First-principles data

We ran HSE06 on the (1 0 0) CaRuCoSi2 surface [I-4m2, no. 119] (t_film = 12.0 Å) (remark: doubtful: it includes the strain energy of another functional's geometry) and found that its E_surf is 2.03 J m⁻². We ran r²SCAN+SOC on the (0 1 0) InGaBP3 surface [Cm, no. 8] (t_film = 5.5 Å) (remark: doubtful: it includes the strain energy of another functional's geometry) and found that its E_surf is 0.82 J m⁻². We ran r²SCAN+rVV10 on the (1 1 0) Ni2AgCu5 surface [Pmm2, no. 25] (t_film = 6.2 Å) (remark: doubtful: it includes the strain energy of another functional's geometry) and found that its E_surf is 1.84 J m⁻². We ran HSE06 on the (1 0 0) Rh2O3(II)-type Ga2O3 surface (t_film = 14.7 Å) and found that its E_surf is 1.19 J m⁻².